With r2SCAN with HSE06 band edges, we obtain for substitutional Tm on the In site (Tm_In) in indium sulfide (R-3c) a unpaired electrons outside 4f shells (charge +3) of 1, a unpaired electrons outside 4f shells (charge +2) of 0.00 and a unpaired electrons outside 4f shells (charge 0) of 0.00. Calculations on a neutral Ge-site vacancy (V_Ge) in orthorhombic antiperovskite Ca3GeO (Pnma) (germanium chemical potential at its upper limit) with DFT (r2SCAN) yield a unrelaxed formation energy of 4.25 eV. Calculations on a Nb-on-Li antisite (Nb_Li) in cation-ordered rock salt lithium orthoniobate with hybrid DFT (HSE06) yield an emission width at 300 K (hole capture at charge +3) of 0.76 eV. Calculations on the (112) surface plane of palladium gold germanide (Pd5AuGe) (P4/mmm) (outermost layer 2 Pd, subsurface PdAuGe) with DFT (r2SCAN) yield a work function of 5.05 eV. With hybrid DFT (HSE06), we obtain for Al vacancy in AgMg2AlTe4 (I-42m) a transition level above valence band (0/-2) of 1.31 eV, a transition level below conduction band (0/-2) of 1.36 eV, a transition level above valence band (-2/-3) of 1.75 eV and a transition level below conduction band (-2/-3) of 0.93 eV. With hybrid DFT (HSE06), we obtain for S on O's site next to a vacancy of Si in α-quartz SiO2 (P3221) a transition level above valence band (+2/0) of 3.84 eV, a transition level below conduction band (+2/0) of 3.95 eV, a transition level above valence band (0/-2) of 5.43 eV and a transition level below conduction band (0/-2) of 2.35 eV. Calculations on a S–Li defect pair (S_N–Li_Al) in wurtzite aluminum nitride (P63mc) with DFT (r2SCAN) yield a binding energy (positive if they attract) (Li_Al(+1) + S_N(+1) → Li_Al–S_N(+2)) of 1.02 eV, a binding energy (positive if they attract) (Li_Al(0) + S_N(+1) → Li_Al–S_N(+1)) of 1.17 eV, a binding energy (positive if they attract) (Li_Al(-1) + S_N(+1) → Li_Al–S_N(0)) of 1.45 eV and a binding energy (positive if they attract) (Li_Al(-2) + S_N(+1) → Li_Al–S_N(-1)) of 1.96 eV. Calculations on the (14-50) surface plane of lanthanum bismuth oxide (La6BiO12) (R-3) (outermost layer 2 O, subsurface La6BiO8) with DFT (r2SCAN) yield a tensile surface stress averaged over directions of 0.6 N/m. Calculations on a F-on-As antisite (F_As) in SrZnAsF (P4/nmm) with r2SCAN with HSE06 band edges (remark: further charges may be stable) yield a zero phonon line (electron capture at charge +2) of 1.05 eV, a relaxation energy (electron capture at charge +2) of 0.61 eV, a mean phonon energy (electron capture at charge +2) of 16 meV, a lower bound on the Huang Rhys factor (electron capture at charge +2) of 39.3, a classical barrier to nonradiative capture (electron capture at charge +2) of 0.08 eV and an emission peak if radiative (electron capture at charge +2) of 0.44 eV. Calculations on Sb vacancy in Ti2Ni2GaSb (I-42d) with r2SCAN with HSE06 band edges (remark: further charges may be stable) yield a transition level above valence band (+1/0) of 0.49 eV and a transition level below conduction band (+1/0) of 0.22 eV. Calculations on a Sr-site vacancy (V_Sr) in strontium calcium oxide (SrCa3O4) (Pm-3m) (growth conditions most conducive to defect formation) with r2SCAN with HSE06 band edges (remark: further charges may be stable) yield a formation energy with Fermi level at valence band top (charge +2) of 3.67 eV, a formation energy with Fermi level at valence band top (charge +1) of 4.03 eV, a formation energy with Fermi level at valence band top (charge -1) of 4.44 eV and a formation energy with Fermi level at valence band top (charge -2) of 5.99 eV. Calculations on the (001) surface plane of Nb2Co7 intermetallic (Fmmm) (outermost layer 2 Co, subsurface Nb) with DFT (r2SCAN) yield a surface energy of 2.58 J/m².